{"formula": "m-HfO2", "case": "Ta_Hf-Ba_Hf pair, net spin 0 μB at charge +1 and 1 μB at charge 0", "xc": "hybrid DFT (HSE06)", "remark": "one charge is never the lowest (negative U); the host also self-traps holes; from an extrapolated curve; such barriers missed their lab check, and real ones can be far lower", "classical capture barrier from the configuration-coordinate curves (hole capture at charge 0) [eV]": 0.18, "Marcus capture barrier (hole capture at charge 0) [eV]": 0.25}
{"formula": "uncovered (111) face of platinum", "case": "C atom (bonded to H and 2 O) of intact adsorbed HCOOH, coverage 0.94 per nm²", "xc": "r²SCAN ΔSCF on r²SCAN+rVV10 geometries", "core-level C 1s binding energy (from the Fermi level, calibrated to one measured line) [eV]": 287.60}
{"formula": "monoclinic ZrO2", "sg": "P21/c", "case": "Sr on Zr's site next to Ta on Zr's site, in its lowest form at each charge", "xc": "DFT (r2SCAN)", "remark": "not checked against measurements", "lowest principal value of the elastic dipole (positive if it expands the crystal) (charge -1, Fermi level at the valence band top) [eV]": 5.3, "middle principal value of the elastic dipole (positive if it expands the crystal) (charge -1, Fermi level at the valence band top) [eV]": 10.8, "highest principal value of the elastic dipole (positive if it expands the crystal) (charge -1, Fermi level at the valence band top) [eV]": 16.3}
{"formula": "bare cubic TaN(100), distorted", "case": "Cl atom (in Cl4MoO; bonded to Mo) of reacted MoOCl4 (split into Cl4Mo (on N and Ta) and O (on Ta)), coverage 0.65 per nm²", "xc": "r²SCAN on r²SCAN+rVV10 geometries", "remark": "the thin slab distorts; the surface is metastable, as it has a lower form; other products may be lower", "Bader charge of Cl (ground state) [e]": -0.59, "Bader charge of Cl (with the core hole, counting its charge) [e]": 0.03, "adsorbate's gain of Bader electrons with the core hole (which overstates the charge transfer)": 0.76}
{"formula": "OH-covered a-SiO2 with 4.1 OH sites per nm²", "case": "reaction O-H* + O-Ti(C5Me5)(OMe)2* → (O)2Ti(C5Me5)(OMe)* + MeOH (later ligand exchange; following O-H* + Ti(C5Me5)(OMe)3 → O-Ti(C5Me5)(OMe)2* + MeOH; the grafted Ti is bonded to one O of the surface), 1.45 nm² cell", "xc": "r²SCAN+rVV10", "remark": "one patch of a glass that a learned potential made", "zero-point correction to the activation barrier [eV]": -0.03}
{"formula": "layered Ruddlesden-Popper perovskite Ba4Hf3O10", "case": "(001) film at +2% biaxial strain, space group Cmce, the ideal Ruddlesden-Popper cell's axes a ≤ b", "xc": "DFT (LDA)", "remark": "the same calculation in r2SCAN+rVV10 missed its lab check; functionals give different space groups; r2SCAN+rVV10 missed a lab check of how strain shifts anatase's soft mode", "soft-mode frequency along a [cm-1]": 79, "soft-mode frequency along b [cm-1]": 79, "soft-mode frequency along c [cm-1]": 113, "soft-mode share of the ionic permittivity along a": 0.44, "soft-mode share of the ionic permittivity along b": 0.44, "soft-mode share of the ionic permittivity along c": 0.19}
{"formula": "additional silver atom in the amorphous InGaZnO4 matrix", "case": "charge +2, mean over cells", "xc": "DD-PBE0 on r²SCAN geometries", "remark": "not checked against measurements; a learned potential made the glass", "barrier to migrate 10 Å from its lowest site [eV]": 2.60}
{"formula": "Ge", "case": "Vac_Ge-Bi_Ge pair, at the measured lattice, charge 0, spin 1/2, about Cs symmetry, nucleus: Ge with 3 Ge at 2.44 to 2.45 Å and 1 Bi at 2.76 Å, 4.58 Å from the atom with the most spin, mean of 2 alike", "xc": "DD-PBE0 on HSE06 geometries", "remark": "probably depends on the cell's size; sensitive to the k-mesh", "net spin on the atom (in its Voronoi cell) [electrons]": 0.029}
{"formula": "amorphous InGaZnO4 (cooled at 3 K/ps)", "case": "O atom (neighbours Zn at 1.88 Å (which has 4 O), Zn at 1.93 Å (4 O), Zn at 2.11 Å (4 O), In at 2.13 Å (3 O); 2.5 Å from the defect) at an O vacancy (charge 0; the missing O was bonded to 2 In and 2 Zn; nearest metals In at 1.9 Å, In at 1.9 Å, Zn at 2.2 Å, Zn at 2.3 Å and Ga at 3.4 Å)", "xc": "r²SCAN with half a core hole", "remark": "such values missed their lab check; a learned potential made the glass", "shift of the onset of the O K-edge absorption (relative to the same atom without the defect) [eV]": -0.45, "shift of the centroid of the O K-edge absorption (relative to the same atom without the defect) [eV]": -0.19}
{"formula": "second transition state in the aqueous cleavage of the Ge-Ge bond of Ge(OGeH3)(GeH3)2-GeH3 (a cluster model of germanium under its native oxide) by F⁻", "case": "3 further explicit waters, etchant at 1 mol/L, direct path with no adduct; at this point: Ge-O forms and H transfer", "xc": "ωB97M-V/SMD//B3LYP-D4", "intrinsic atomic orbital charge on the central Ge [e]": 0.91, "intrinsic atomic orbital charge on the leaving Ge [e]": -0.09, "Ge-O Wiberg bond order (forming bond)": 0.41}
{"formula": "reaction SiH3CH3* → CH3* + SiH3* on Ni/Si-terminated NiSi(111) precovered with 1.9 Me-amd per nm²", "case": "1.54 nm² cell, Me-amd: N,N'-dimethylacetamidinate", "xc": "RPBE//rev-vdW-DF2", "remark": "the barrier may be too high, as the path starts above the reactants' lowest state; the layer rearranges into a higher form than its reference, and a lower one may exist; the search may have missed a lower arrangement of the layer; only an estimate, as no saddle converged; the reactant is unbound in this method, so this means little", "activation barrier from the adsorbed reactant [eV]": 1.69}
{"formula": "adsorbed HCOOH on chd-precovered (1.2 nm⁻²) Ru(10-15)", "case": "1.69 nm² cell, chd: 1,3-cyclohexadiene", "xc": "RPBE//rev-vdW-DF2", "remark": "the same calculation in rev-vdW-DF2 missed its lab check on clean surfaces", "adsorption energy (negative if bound) [eV]": -0.31}